Computed values

[DFT-r2SCAN] Cu3Si [I4/mmm]: ε_2^inter(3 eV) = 7.7, ε_2^inter(5 eV) = 9.1
[DFT-r2SCAN] Zn6Pd5Ni [Cmmm]: ε_2^inter(0.5 eV) = 16, ε_2^inter(0.75 eV) = 14, ε_2^inter(1 eV) = 15, ε_2^inter(1.25 eV) = 14, ε_2^inter(1.5 eV) = 13, ε_2^inter(2 eV) = 11